DFT results

Q: What does hybrid DFT (HSE06) give for a missing silicon atom in AlSiSe3 (space group P-31m, no. 162) (remark: further charges may be stable)?
A: The (2-/0) CTL above the VBM is 1.28 eV and the (2-/0) CTL below the CBM is 1.23 eV.

Task: estimate the hybrid DFT (HSE06) result for a missing gallium atom in GaAlN2 (space group P3m1, no. 156).
Answer: (-/0) CTL above the VBM 1.72 eV, (-/0) CTL below the CBM 2.49 eV, (2-/-) CTL above the VBM 2.22 eV, (2-/-) CTL below the CBM 1.99 eV, (3-/2-) CTL above the VBM 2.76 eV and (3-/2-) CTL below the CBM 1.45 eV

Task: estimate the hybrid DFT (HSE06) result for Zn on Al's site next to a vacancy of O in alpha-Al2O3 (space group R-3c) (remark: at or just beyond a band edge in HSE06).
Answer: (2-/-) CTL above the VBM 8.19 eV and (2-/-) CTL below the CBM -0.08 eV

Q: What does hybrid DFT (HSE06) give for a germanium-on-magnesium antisite in wurtzite-derived magnesium germanium nitride (remark: further charges may be stable)?
A: The (0/2+) CTL above the VBM is 3.18 eV and the (0/2+) CTL below the CBM is 0.97 eV.